Simulation summary

methylated amorphous SiO2 (a model of SiOCH), with 2.8 Si-CH3 and 1.4 OH per nm², reaction OH* + BuPO3H2 → O2P(OH)Bu* + H2O (BuPO3H2 = butylphosphonic acid), 1.45 nm² cell, gas at 10 Pa by transition-state theory on optB88-vdW//r2SCAN+rVV10 (remark: not checked against measurements; one patch of a glass that a learned potential made; the slab may have a lower form) -> Ea,des of the gaseous product at 250 °C (Arrhenius) 0.41 eV, log10(k_des/s⁻¹) of the gaseous product at 250 °C 11.2
amorphous Si3N4 with 4.3 NH2 and 4.3 NH per 100 Å² of surface, reaction N-H* + Ru(dmpd)2 → N-Ru(dmpd)* + Hdmpd (Ru(dmpd)2 = bis(2,4-dimethylpentadienyl)ruthenium), at a gas pressure of 10 Pa, in a 1.16 nm² simulation cell by transition-state theory on HSE06-D3(BJ)//r2SCAN+rVV10 (remark: not checked against measurements; its edge-sharing tetrahedra may be unusually reactive; one patch of a glass that a learned potential made; the slab has a lower form) -> Ea,des of the gaseous product at 250 °C (Arrhenius) 1.20 eV, log10(k_des/s⁻¹) of the gaseous product at 250 °C 8.7
a-Al2O3 (7.2 OH/nm²), reaction OH* + imidazole → N2C3H3* + H2O, at a gas pressure of 10 Pa, in a 1.11 nm² simulation cell by transition-state theory on HSE06-D3(BJ)//r2SCAN+rVV10 (remark: not checked against measurements; one patch of a glass that a learned potential made; other bonds change too; the slab has a lower form) -> Ea,des of the gaseous product at 250 °C (Arrhenius) 0.85 eV, log10(k_des/s⁻¹) of the gaseous product at 250 °C 8.2
a-HfO2 (6.7 OH/nm²), reaction O-H* + Hf(MeCp)2Me2 → O-Hf(MeCp)2Me* + CH4 (Hf(MeCp)2Me2 = dimethylbis(methylcyclopentadienyl)hafnium) at a full inhibitor layer of (dimethylamino)trimethylsilane (bound by SiMe3(NMe2) + H* → SiC3H9* + C2H7N; 2.5 per nm²), at a gas pressure of 10 Pa, in a 1.19 nm² simulation cell by transition-state theory on HSE06-D3(BJ)//r2SCAN+rVV10 (remark: not checked against measurements; a surface atom is drawn up, over an unknown barrier; one patch of a glass that a learned potential made; with estimated vibrations) -> Ea,des of the gaseous product at 250 °C (Arrhenius) 0.15 eV, log10(k_des/s⁻¹) of the gaseous product at 250 °C 11.5